DFT results

amorphous InGaZnO4 of low density (5.53 g/cm³), Ga atom (with a share of the trapped electrons; neighbours O at 1.86, 1.87 and 1.89 Å; nearest metal Zn at 2.50 Å; 1.62 Å from the defect) at an O vacancy (charge 0; the missing O was bonded to 2 In, 1 Ga and 1 Zn; nearest metals Zn at 1.5 Å, Ga at 1.6 Å, In at 2.3 Å, In at 2.6 Å and Zn at 3.8 Å) | r2SCAN ΔSCF (remark: not checked against measurements; a learned potential made the glass) | ΔBE(Ga 2p) relative to the Ga mean in the defect-free film: -0.37 eV